Simulation summary

Task: estimate the harmonic transition-state theory on RPBE//rev-vdW-DF2 result for the reaction Ru(C2H5)Cp(CO)2* → Ru(cyclo[CCHCHCHCH])(C2H5)(CO)2* + H* on Ru(0001) precovered with 5.0 O per nm² (1.59 nm² cell) (remark: may be too fast, as any rise to the separated fragments isn't counted; the reactant is unbound in this method, so this means little).
Answer: 200 °C forward rate constant, log10(k/s⁻¹) 6.4, 300 °C forward rate constant, log10(k/s⁻¹) 7.4 and 400 °C forward rate constant, log10(k/s⁻¹) 8.1

Task: estimate the LAK on r2SCAN geometries result for a Zn atom (bonded to 4 O; 2.86 Å from the defect) at an O vacancy holding one H (charge +1; as H on metal; the missing O was bonded to 1 In, 1 Ga and 2 Zn; nearest metals Zn at 2.1 Å, Ga at 2.1 Å, In at 2.1 Å, Zn at 2.3 Å and Zn at 3.3 Å) in amorphous InGaZnO₄ (remark: such values missed their lab check; a learned potential made the glass).
Answer: ⁶⁷Zn C_Q 22.2 MHz

Task: estimate the DFT (PBEsol) result for the Σ5 (11 7 0)/(13 1 0)[001] asymmetric tilt grain boundary in bcc Mo (remark: the same calculation in r2SCAN missed its lab check).
Answer: excess energy of the grain boundary per unit area 2.046 J m⁻²

Q: What does transition-state theory on HSE06-D3(BJ)//r2SCAN+rVV10 give for the reaction Hf(NMe2)4 → Hf(NMe2)3* + NMe2* (Hf(NMe2)4 = tetrakis(dimethylamido)hafnium) on amorphous TiO2 with 4.1 OH per nm² (1.46 nm² cell, gas at 10 Pa) (remark: r2SCAN+rVV10 missed its lab check on sticking probabilities; one patch of a glass that a learned potential made; with estimated vibrations)?
A: The decadic logarithm of the rate coefficient in s⁻¹ for reaction out of the adsorbed state at 250 °C is 5.6.

Q: What does r2SCAN ΔSCF on r2SCAN+rVV10 geometries give for a B atom (in B2H4; bonded to 4 H and B) of reacted B2H6 (split into B2H4 (on Ir and O) and 2 × H (on Ir)) on Ir(111) slab with a p(2×2) array of O adatoms in threefold fcc positions (¼ monolayer) (coverage 0.98 per nm²) (remark: not checked against measurements; other products may be lower)?
A: The work-function-corrected B 1s BE shift (adsorbate-free surface Φ added) relative to B bonded to 4 H and B in gas-phase B₂H₆ is -3.06 eV, the initial-state part of the B 1s XPS chemical shift relative to boron with 4 H and one B as bonded neighbors in B₂H₆ vapor (work function of the surface before adsorption added) is -0.44 eV and the screening contribution to the B 1s binding energy shift with respect to B bound to 4 H and B in gaseous B₂H₆ (adsorbate-free surface work function added) is -2.62 eV.

Q: What does ωB97M-V//ωB97X-D3(BJ) give for gaseous GeS2 (name: germanium disulfide) (remark: not checked against measurements)?
A: The adiabatic ionization energy is 10.02 eV, the EA_vert is 0.57 eV, the electron affinity (adiabatic) is 1.98 eV and the vertical detachment energy of the anion is 2.91 eV.

Q: What does PBEsol on rescaled r2SCAN geometries give for an isolated 1.27 nm thick (10-10) slab of NTa (space group P-6m2, #187) (10 atomic layers, unlike faces with the top one Ta-terminated, 300 K, current along [1-210]) (remark: not checked against measurements; a slightly lower magnetic state may exist)?
A: The width-normalised ballistic conductance for a chemical potential shift of -0.2 eV is 9.49 G₀/nm, the width-normalised ballistic conductance for a chemical potential shift of -0.1 eV is 9.57 G₀/nm, the width-normalised ballistic conductance for a chemical potential shift of +0.1 eV is 8.26 G₀/nm and the width-normalised ballistic conductance for a chemical potential shift of +0.2 eV is 7.37 G₀/nm.

Task: estimate the a collision-limit estimate on ωB97M(2)//PBE0-D3(BJ) result for the gas-phase reaction Ti(OMe)3(OtBu) → Ti(OMe)3 + OtBu (remark: not checked against measurements).
Answer: log10 k_∞ (s⁻¹), upper bound, 200 °C -23.7, log10 k_∞ (s⁻¹), upper bound, 300 °C -15.8 and log10 k_∞ (s⁻¹), upper bound, 400 °C -10.2

Task: estimate the transition-state theory on optB88-vdW//r2SCAN+rVV10 result for the reaction [C4H7O2]* + Ru(tmm)(CO)3 → [C4H7O2]Ru(tmm)(CO)2* + CO (Ru(tmm)(CO)3 = tricarbonyl(trimethylenemethane)ruthenium) at a full inhibitor layer of butanoic acid (bound by nPrCOOH + OH* → C4H7O2* + H2O; 3.4 per nm²) on a-SiO₂ slab with 4.1 surface OH per nm² (1.45 nm² cell, gas at 10 Pa) (remark: not checked against measurements; an unconfirmed saddle; one patch of a glass that a learned potential made; the slab has a lower form; with estimated vibrations).
Answer: decadic logarithm of the rate coefficient in s⁻¹ for reaction out of the adsorbed state at 250 °C -6.2

Task: estimate the ωB97M-V//ωB97X-D3(BJ) result for gaseous CH2Cl2 (name: dichloromethane) (remark: not checked against measurements).
Answer: electron affinity (adiabatic, anion in loosely held pieces) 0.59 eV

Q: What does scalar-relativistic r2SCAN give for the isolated neutral Co–Cd diatomic system (lowest electronic state found, classical scattering by the repulsive part of the potential, Cd striking Co at rest, by laboratory energy) (remark: not checked against measurements)?
A: The stopping cross section due to elastic nuclear collisions at 291 eV is 563 eV Å², the stopping cross section due to elastic nuclear collisions at 872 eV is 1040 eV Å², the stopping cross section due to elastic nuclear collisions at 2907 eV is 1870 eV Å² and the stopping cross section due to elastic nuclear collisions at 8722 eV is 3050 eV Å².

Task: estimate the HSE06-D3(BJ)//r2SCAN+rVV10 result for the reaction O-H* + MoOF4 → O-MoOF3* + HF on a-Ta₂O₅ slab with 4.7 surface OH per nm² (1.27 nm² cell) (remark: r2SCAN+rVV10 missed its lab check on barriers; a lower path may exist; a proton moves first, over the path's highest saddle; one patch of a glass that a learned potential made; the slab has a lower form).
Answer: transition-state energy (relative to the separated reactants, after a proton's move) -1.36 eV and transition-state energy of a proton's move on adsorption (relative to the separated reactants) -1.24 eV